| crystal | system | method | remark | result |
|---|---|---|---|---|
| β-Ga2O3 (C2/m) with Sn on 2.5% of the Ga sites (9.5×10²⁰ cm⁻³) | periodic array of neutral dopants, site beside 6 O, at the undoped r2SCAN lattice, no spin-orbit coupling | LAK on r²SCAN geometries | not checked against measurements | Fermi level position above the CBM (pristine host, same electron density, compensating jellium) 1.026 eV |
| the gas-phase addition MoO2Br2 + Si2H6 → Mo(SiH3O)2Br2 | - | ωB97X-D3(BJ) | - | Hirshfeld charge of Mo in the first reactant 0.83 e; interatomic distance of the second reactant's Si–Si bond involved in the reaction 2.33 Å; Mayer bond order of the reacting Si–Si bond in the second reactant 0.95; q_Hirshfeld(Si) at the reaction site in reactant 2 0.2 e |
| oxygen-deficient m-ZrO2, S.G. P21/c, 4.69% of the oxygen sublattice vacant without charge compensation | Zr32O61 supercell, zero stress | PBEsol | not checked against measurements | shortest pseudocubic lattice parameter 5.118 Å; intermediate-length cell edge in the pseudocubic setting 5.215 Å; maximum pseudocubic lattice parameter 5.270 Å |
| clean Ru(0001) surface | reaction Ta(NMe2)5 → C10H29N5Ta* + H* (by C-H scission; Ta(NMe2)5 = pentakis(dimethylamido)tantalum) at a full inhibitor layer of bis(dimethylamino)dimethylsilane (bound by SiMe2(NMe2)2 → SiC6H17N2* + ½ H2; 1.9 per nm²), 10 Pa gas pressure, 1.57 nm² cell | transition-state theory on r²SCAN+rVV10 | not checked against measurements; an unconfirmed saddle; the inhibitors move aside, over an unknown barrier; with estimated vibrations | Arrhenius activation energy E_a with the adsorbed state as initial state, T = 250 °C 1.57 eV; log10(ν / s⁻¹) of the reaction out of the adsorbed state at 250 °C 9.6; log10(k/s⁻¹) from the adsorbed state at 250 °C -5.6; base-10 logarithm of the reactive sticking coefficient, 250 °C -19.3 |